Calculated properties

Calculations on Ni8B2As [C2/m] with r2SCAN yield a CIE 1976 lightness of 81, a CIELAB a* of 1, a CIELAB yellow-blue coordinate b* of 5 and a metric chroma C*_ab of 5.

With r2SCAN, we obtain for SnBa2S3F2 [Pnma] a B/G of 1.87, a longitudinal wave speed c_L of 4.04 km s⁻¹, a transverse sound velocity of 2.26 km s⁻¹, a Debye sound velocity v_D of 2.51 km s⁻¹, a θ_D of 259 K and a minimum lattice contribution to the thermal conductivity of 0.57 W/m-K.

With r2SCAN+U shifted to the HSE06 gap, we obtain for LiCo(CO3)(PO4) [P21] a long-wavelength refractive index of 2.02, a high-frequency relative permittivity of 4.09, an index of refraction at 589 nm of 2.22, a birefringence Δn at long wavelengths of 0.274, an optical anisotropy Δn (589 nm) of 0.368 and an E_onset (direct absorption, α = 1/μm) of 2.76 eV.

With r2SCAN+U, we obtain for Mn8O13F3 [Pm] an effective mass of electrons along the crystallographic b axis of 2.2 mₑ and an electron effective mass along a of 2.4 mₑ.

With HSE06, we obtain for the lithium lead nickel oxide Li2PbNiO4 [Imma] a computed E_gap of 2.31 eV.

Calculations on the sodium terbium indium chloride Na2TbInCl6 [R3] with r2SCAN+rVV10 (remark: 4f levels left out) yield a distance to the convex hull of 38 meV per atom and a ρ of 3.21 g/cc.

Calculations on Pt3Si [P21/m] with r2SCAN yield a bandwidth of hyperbolic dispersion of 0.00 eV and an average imaginary part of the interband relative permittivity (800–2500 nm) of 39.

Calculations on K2ThF6 [Immm] with r2SCAN + SOC yield a spin splitting ΔE_VB of 0.00 meV, a linear-in-k valence-band spin-splitting parameter of 0.00 eV Å, a conduction-band spin splitting of 0.00 meV and a conduction-band spin-splitting coefficient α of 0.00 eV Å.

Calculations on HgIn2Se3S [P1] with r2SCAN+rVV10 yield a hole effective mass m_h* at 18° from [001] of 0.52 mₑ, a hole effective mass along a direction 4° from [1−10] of 0.72 mₑ and a m_h* along [11−1] of 1.2 mₑ.

With r2SCAN+rVV10, we obtain for KHg2SO3Cl3 [Cmc2_1] an effective mass of electrons in the layer plane of 0.95 mₑ, a conduction-band density-of-states effective mass of 1.7 mₑ, an effective DOS N_c (T = 300 K) of 5.4e+19 cm^-3, an energy offset of the second conduction band from the first of 0.53 eV, a hole effective mass of 4.2 mₑ and an in-plane m_h* of 2.9 mₑ.

With r2SCAN, we obtain for the Ca-Ag-Zn compound Ca2AgZn2 [C2/c] a worst-axis resistivity scaling figure of merit ρ_0 × λ of 17.6 ×10⁻¹⁶ Ω m².

With r2SCAN, we obtain for Cs2Sc2Sb2O7 [P-3m1] a r2SCAN band gap before spin-orbit correction of 3.96 eV.

Calculations on the Hf-In compound Hf3In4 [P4/mbm] with r2SCAN yield an imaginary part of the interband dielectric function at 0.5 eV of 67, an imaginary part of the interband dielectric function at 0.75 eV of 59, an imaginary part of the interband dielectric function at 1 eV of 44, an imaginary part of the interband dielectric function at 1.25 eV of 34, an imaginary part of the interband dielectric function at 1.5 eV of 26 and an imaginary part of the interband dielectric function at 2 eV of 26.

With r2SCAN, we obtain for the Mg-Ga compound Mg3Ga8 [C2/m] a ħω_p (intraband, unscreened) of 7.44 eV, a minimum Drude plasma frequency over polarization directions of 6.95 eV, a lowest plasmon energy of 13.58 eV, a negative of the ratio of the real to the imaginary part of the permittivity at 633 nm of 1.1, a solar absorptance at zero transmittance of 17 % and a luminous transmittance of a 10 nm thick film of 10 %.

With HSE06, we obtain for the calcium copper nitride Ca2CuN2 [I4/mmm] a maximum absolute local magnetic moment on N (atomic-sphere integration) of 0.31 Bohr magnetons and a maximum absolute local magnetic moment on Cu (atomic-sphere integration) of 0.25 Bohr magnetons.

With r2SCAN, we obtain for the Zr-Fe-Zn compound Zr8Fe2Zn [C2/m] a volume of 20.0 Å³ per atom.